Computed values

compound  symmetry  system  functional  remark  result
SrSeO₄ (strontium selenate)  I4₁/a  (001)-oriented surface, 12.1 Å film  DFT-LDA  -  valence band maximum below the vacuum level 7.41 eV
Ag7 Pt3  -  (110)-oriented slab, about 9 Å thick ({111} on the underlying cubic axes)  DFT (PBEsol)  -  density of states N(E) averaged over approximately E_F ± 0.2 eV 0.541 states/eV per atom
Cd7 S1 Te6  R3m  neutral tellurium-site vacancy (V_Te) (site 5 of 6), 42-atom cell, from the pure elements  hybrid DFT (HSE06)  doubtful: it includes the strain energy of another functional's geometry  formation enthalpy 2.83 eV
Au1 P7 Zn4  P1  far pair  hybrid DFT (HSE06)  doubtful: it includes the strain energy of another functional's geometry  E_int of the pair (< 0 for attraction) -0.001 eV
Ge1 N1 Ti2  R3̄m  -  r2SCAN+SOC  -  density of states N(E) averaged over approximately E_F ± 0.2 eV 0.614 states/eV per atom; avg. Fermi velocity v_F 4.140 10⁵ m/s
(100)-oriented alpha-LiNbWO₆ surface  -  9.4 Å film  MACE-MPA-0 (machine-learned potential)  -  surface energy γ 0.64 J/m2
(100)-oriented Al1 As1 In2 N2 surface  Imm2  7.3 Å film  rev-vdW-DF2  doubtful: it includes the strain energy of another functional's geometry  surface energy γ 1.02 J/m2
TiAlCoCu2  Cmcm  -  MACE-MPA-0 (machine-learned potential)  -  average volume per atom 12.8 Å^3/atom
Mo1 Ta2 Ti6  P3̄  -  r2SCAN-L  -  density of states N(E) averaged over approximately E_F ± 0.2 eV 1.012 states/eV per atom
Ca2 Ge1 S4  P2₁  arsenic-on-sulfur substitution (As_S) (site 3 of 4), 1 in 16  DFT (PBEsol)  -  total spin magnetic moment of the cell 1 μB; maximum site-projected spin moment 0.353 μB
(001)-oriented Cd1 Fr1 I3 surface  C2/m  12.2 Å film  hybrid DFT (HSE06)  -  EA 2.52 eV
Ba1 Bi1 Ir1 O6 Sr1  P1  -  GAM  -  density of states N(E) averaged over approximately E_F ± 0.4 eV 0.376 states/eV per atom; degree of spin polarisation around E_F -68.21 %; maximum site-projected spin moment 1.083 μB
Y3ScO6  R-3  Ge substituting for Sc (site 1 of 2), 1 in 4  DD-r2SCANH  -  calculated largest spacing between adjacent energy levels near the Fermi level 4.254 eV; calculated HOMO-LUMO gap 2.149 eV; total spin magnetic moment of the cell 1 μB; maximum site-projected spin moment 0.306 μB
(110)-oriented Ge3 Mo1 Pt2 surface  Pmc2₁  10.1 Å film  hybrid DFT (HSE06)  -  density of states N(E) averaged over approximately E_F ± 0.2 eV 0.290 states/eV per atom
Ca2 Se4 Sr1 Y1  P2/m  neutral interstitial strontium (Srᵢ), 32-atom cell  r2SCAN+rVV10  -  density of states N(E) averaged over approximately E_F ± 0.4 eV 0.315 states/eV per atom
TlSnCl₃ (thallium tin trichloride)  R3c  sulfur-on-chlorine substitution (S_Cl), 1 in 18  DFT (PBEsol)  -  cell length a 7.566 Å; c 18.74 Å; average distance from the dopant atom to the nearest neighboring atom 2.554 Å; relative change in volume per atom -1.085 %